DFT results

Q: What does DFT-PBEsol give for Ge at the Σ5 (210)[001] symmetric tilt grain boundary in bcc Mo (one solute atom per 0.89 nm²) (remark: the same calculation in r2SCAN missed its lab check)?
A: The segregation energy at the preferred site with respect to the substitutional position in bulk Mo (negative = exothermic) is -0.99 eV.